Computed values

compound & case & method & remark & result \\
\hline
low-density amorphous InGaZnO$_{4}$ (5.24 g/cm³) & O atom (bonded to 1 In, 1 Ga and 1 Zn at 1.80 to 2.19 Å), pristine structure from quench run 5 & HSE06 on r²SCAN geometries & such values missed their lab check; a learned potential made the glass & nuclear quadrupole coupling constant C_Q of ¹⁷O -3.61 MHz \\
α-cristobalite SiO2(101) with 4.9 single silanols per nm² & N atom (in Cl3H3MoN2; bonded to 2 H and N; donating an H bond to O) of the adsorbed product of the step O-MoCl4* + N2H4 → O-MoCl3(NHNH2)* + HCl (earlier: MoCl5 binds at O-H and loses Cl as HCl), coverage 0.61 per nm² & PBEsol ΔSCF on r²SCAN+rVV10 geometries & not checked against measurements; the product may have lower forms & ΔE$_{B}$(N 1s) relative to N coordinated by 2 H and one N in N$_{2}$H$_{4}$ gas -0.23 eV \\